Calculated properties

F-43m SiGe host with antimony incorporated at 0.926% of the silicon lattice positions (2.2×10²⁰ cm⁻³), ordered alloy, periodic dopants in charge state q = 0, undoped lattice parameters from r2SCAN, w/o SOC | TASK on r2SCAN geometries (remark: not checked against measurements) | penetration of the Fermi level into the conduction band 0.103 eV
Cl-covered Si(001)-2×1, reaction SiH4(g) + Cl* → H* + SiH3Cl(g) (exchange with a surface group; the two bonds swap partners) at a surface Ge atom next to Si, A = 2.36 nm² per surface cell | ωB97M-V//r2SCAN+rVV10 with a CCSD(T) cluster correction (remark: not checked against measurements; other bonds change too) | energy of the separated products relative to the separated reactants -0.28 eV | pre-desorption reaction energy, from separated reactants to adsorbed products -0.31 eV
gas-phase reaction Al(CH3)2Cp → Al(cyclo[CCHCHCHCH])(CH3) + CH4 | transition-state theory on ωB97M(2)//PBE0-D3(BJ) with Lindemann falloff (remark: the same calculation in ωB97M-V missed its lab check on main-group rates) | log10(k/s⁻¹) at 300 °C and 100 Pa N₂ -13.4
amorphous InZnO_x (In/Zn = 1/3), O atom (bonded to 1 In and 3 Zn; 3.04 Å from the defect) at interstitial H (charge +1; as a hydroxyl; nearest metals Zn at 2.1 Å, Zn at 2.4 Å, In at 2.6 Å, In at 2.7 Å and Zn at 2.7 Å) | DFT (r2SCAN) (remark: not checked against measurements; a learned potential made the glass; includes a lasting rearrangement of the glass; without the cell's charged background, about 0.2 eV higher per unit of positive charge; with the core hole its sign may differ) | initial-state O 1s binding energy relative to the average for oxygen in the defect-free film 0.35 eV | initial-state O 1s core-level binding energy shift relative to the same atom in the defect-free structure -0.09 eV
gaseous CrBr3, name: chromium tribromide | ωB97M-V without VV10//ωB97X-D3(BJ) | μ_tot 0.85 D
substitutional N on the O site in the W(110)/m-HfO₂(010)/W(110) metal–insulator–metal stack, 1.5 Å from the outermost atomic plane of the electrode at interface 1, coordinated by 1 Hf and 2 W, 9.4×10¹³ cm⁻² | DFT (r2SCAN) (remark: one site in one model; the defect moves or rebonds away from this site) | ΔN_Bader of the electrode due to the defect (positive for electrons gained) -0.36 | d_min of the N atom (bond to W) 2.1 angstrom | Bader charge on N -1.69 e
gaseous Nb(NtBu)H⁻, quartet, anion of: (tert-butylimido)hydridoniobium | ωB97X-D3(BJ) (remark: a ground state's spin is unsure) | zero-point vibrational energy 3.519 eV
reaction H2* + Cl* → HCl* + H* on Al/Ni-terminated NiAl(110) precovered with 8.5 Cl per nm², in-plane cell area 0.94 nm² | rev-vdW-DF2 (remark: not checked against measurements) | reaction energy for separately adsorbed reactants and products 0.32 eV
IGZO (ZnInGaO₄) [R3m], Mg-on-In substitution (Mg_In), ordered host, defect in charge state +1 | hybrid DFT (HSE06) | on-site force constant of Mg along the softest direction 4.9 eV/Å² | on-site IFC of Mg (intermediate axis) 13.1 eV/Å² | largest eigenvalue of the on-site force-constant matrix of Mg 13.3 eV/Å²
the gas-phase dissociation Mg(OH)(OMe) → Mg(OH) + OCH3 | ωB97M-V//ωB97X-D3(BJ) (remark: not checked against measurements) | bond dissociation energy D_0 4.06 eV
HfZrO4 [Pc], Al on Zr's site next to a vacancy of O, polar orthorhombic phase, Hf and Zr in alternate (001) planes, charge +2, spin 1/2, on the O site with 2 Hf and 2 Zr at a mean 2.19 Å, about C1 symmetry, nucleus: Zr with 7 O at 2.04 to 2.51 Å, 2.51 Å from the atom with the most spin | DD-PBE0 on HSE06 geometries | quadrupole interaction constant eQV_zz/h for zirconium-91 -39.5 MHz | integrated spin magnetization in the atom's Voronoi volume -0.006 electrons
Σ49 (9-14)[11-2] symmetric tilt grain boundary in bcc W | DFT (r2SCAN) | radius of the largest interstitial hole, to the nearest nucleus 2.24 angstrom